Within r2SCAN+D3(BJ), indium substituting for platinum (InPt) in SnPt₂Se₆ (tin platinum selenide) (P3̄m1) (dopant: In, 25%) is found to have a density of states within about 0.4 eV of the Fermi level of 0.251 states/eV per atom.
Within revTPSS, L12 yttrium trialuminide is found to have a density of states within about 0.4 eV of the Fermi level of 0.311 states/eV per atom.
Within LDA, Ti6CN5 (P-1) is found to have a density of states within about 0.4 eV of the Fermi level of 0.389 states/eV per atom.
Aluminum substituting for silicon (AlSi) (site 2 of 4) in PbSi₂Ge₃ (Cm) (dopant: Al, 25%) was studied in PBE, where its density of states within about 0.4 eV of the Fermi level equals 0.196 states/eV per atom.
Within PBE, PtPd₅Si₃ (platinum palladium silicide) (Amm2) is found to have a density of states within about 0.4 eV of the Fermi level of 0.217 states/eV per atom.
A neutral niobium antisite on the tantalum site (NbTa) in TaNbN₂ (tantalum niobium nitride) (Amm2) (biaxially strained by +3% in the (112̄0) plane, cell of 32 atoms) was studied in PBE, where its density of states within about 0.4 eV of the Fermi level equals 0.191 states/eV per atom.
A sheet of Ge₂PbC₃ (with +1.2% equibiaxial strain applied in the sheet plane) was studied in PBEsol, where its density of states within about 0.4 eV of the Fermi level equals 0.170 states/eV per atom.
Within PBE, a neutral interstitial hydrogen atom (Hᵢ) in TaNbC₂ (tantalum niobium carbide) (P3m1) (36 atoms per supercell) is found to have a density of states within about 0.4 eV of the Fermi level of 0.391 states/eV per atom.
A neutral thorium-site vacancy (VTh) in ThCu₂ intermetallic (P6/mmm) (36 atoms per supercell) was studied in r2SCAN, where its density of states within about 0.4 eV of the Fermi level equals 0.671 states/eV per atom.
Indium substituting for silicon (InSi) (site 1 of 5) in SnSi₅Ge₅C (Pm) (sublattice concentration 1/10) was studied in PBEsol, where its density of states within about 0.4 eV of the Fermi level equals 0.125 states/eV per atom.
A neutral iron antisite on the cobalt site (FeCo) in MnFeCoGa intermetallic (F4̄3m) (32 atoms per supercell) was studied in PBEsol (remark: doubtful), where its density of states within about 0.4 eV of the Fermi level equals 0.860 states/eV per atom, its spin polarisation near the Fermi level equals 71.36 %, its net spin moment of the cell equals 23.43 μB and its largest spin moment on one atom equals 2.496 μB.
The neutral vacancy (VPd) in face-centered cubic palladium (27 atoms per supercell) was studied in PBE (remark: doubtful), where its density of states within about 0.4 eV of the Fermi level equals 1.638 states/eV per atom.
A neutral zinc antisite on the nickel site (ZnNi) in ZrNi₄Zn intermetallic (F4̄3m) (24 atoms per supercell) was studied in PBEsol, where its density of states within about 0.4 eV of the Fermi level equals 0.691 states/eV per atom.
Within PBEsol, a neutral N vacancy (next to 4 B) in AlB2N2P (Imm2) (30-atom cell) is found to have a density of states within about 0.4 eV of the Fermi level of 0.209 states/eV per atom.
Within r2SCAN, B substituting for N in HfNbCN (R3m) (1 in 7) is found to have a density of states within about 0.4 eV of the Fermi level of 0.294 states/eV per atom.
A neutral Ti-on-V antisite (6-fold site) in TiV3O8 (Cm) (36-atom cell) was studied in r2SCAN, where its density of states within about 0.4 eV of the Fermi level equals 0.233 states/eV per atom, its spin polarisation near the Fermi level equals 99.51 %, its net spin moment of the cell equals 8 μB and its largest spin moment on one atom equals 1.036 μB.
Sn substituting for Bi (site 6 of 8) in Bi8TeSe3 (P3m1) (1 in 32) was studied in LDA, where its density of states within about 0.4 eV of the Fermi level equals 0.462 states/eV per atom.
Within PBEsol+D3(BJ), a neutral aluminum antisite on the copper site (AlCu) in fluorite-type Al₂Cu (Fm3̄m) (24 atoms per supercell) is found to have a density of states within about 0.4 eV of the Fermi level of 0.280 states/eV per atom.
A neutral interstitial boron atom (Bᵢ) in In (indium) (R3̄m) (27 atoms per supercell) was studied in LDA, where its density of states within about 0.4 eV of the Fermi level equals 0.398 states/eV per atom.
A15 trimolybdenum silicide (Pm3̄n) was studied in PBE, where its density of states within about 0.4 eV of the Fermi level equals 0.499 states/eV per atom.
Within PBE, CuInSnGeO₆ (R3) is found to have a density of states within about 0.4 eV of the Fermi level of 0.151 states/eV per atom and an energy of mixing from CuInSn2O6 and CuInGe2O6 in the R3 structure of 34.83 meV/atom.
Within LDA, alpha-ThSi2-type lanthanum disilicide is found to have a density of states within about 0.4 eV of the Fermi level of 0.478 states/eV per atom.
A neutral interstitial oxygen atom (Oᵢ) in rhombohedral bismuth (32 atoms per supercell) was studied in PBE, where its density of states within about 0.4 eV of the Fermi level equals 0.273 states/eV per atom.
A neutral rhenium antisite on the silicon site (ReSi) (6-fold site) in NbReSi (niobium rhenium silicide) (P31m) (27 atoms per supercell) was studied in LAK, where its density of states within about 0.4 eV of the Fermi level equals 0.522 states/eV per atom.